Calculated properties

| crystal | symmetry | case | theory | remark | lowest optical phonon at the zone centre (negative if imaginary) [cm⁻¹] |
|---|---|---|---|---|---|
| alpha-cristobalite SiO2 | P41212 | uniaxial strain ε = +2% along [001] | PBEsol | doubtful | 14.55 |
| Al4P2AsSb | R3m | - | GFN1-xTB (tight binding) | - | 15.18 |
| SnSi2Ge3 | Imm2 | uniaxial strain ε = -1% along [010] | GFN1-xTB (tight binding) | - | 50.90 |
| MoSi2-type AlAu2 | I4/mmm | fixed MnAu2 cell | revPBE | - | 86.78 |